Calculated properties

With DFT-r2SCAN, we obtain for Au4PbSb3 [Imm2, No. 44] a formation energy per atom of -0.03 eV/atom.